[r2SCAN+D3(BJ)] SiH₃I [No. 31], P = 3 GPa (remark: without LO-TO splitting): maximum zone-center phonon frequency (no LO-TO splitting) = 2295 1/cm
[DFT (LDA)] Rb2NaP [P63/mmc], -1.5% biaxial strain in the (0001) plane (remark: without LO-TO splitting): maximum zone-center phonon frequency (no LO-TO splitting) = 196 1/cm